Computed values

## V₂InO₆ (C2/m), under biaxial strain of +2.25% in the (001) plane
r²SCAN results
maximum first-shell In–neighbour separation r_max: 2.245 Å
strain component in the direction normal to (001): -2.054 %

## In3Al3As4P2 (Cm), at 1 GPa
r²SCAN results
maximum first-shell In–neighbour separation r_max: 2.662 Å
ΔV/V0: -1.377 %